When Y2Ba2SbAs (Cmcm) is calculated with DFT (r2SCAN), the E_form is -1.03 eV atom⁻¹. We ran DFT (LDA) on a 2D slab of BiSb5SeTe8 (Cm) (2 ML) (remark: doubtful) and found that its valence band maximum below the vacuum level is 5.00 eV. We ran hybrid DFT (HSE06) on AgBa5 (P4/mmm) (remark: doubtful: it includes the strain energy of another functional's geometry) and found that its E_form is -0.05 eV atom⁻¹. When a Cl substitutional on Te (site 4 of 4) in Sb4AsTe7 (P-3m1) (14.3% Cl substitution) is calculated with sX-LDA, the near-Fermi-level density of states (DOS, window half-width ≈ 0.4 eV) is 0.324 states/eV per atom.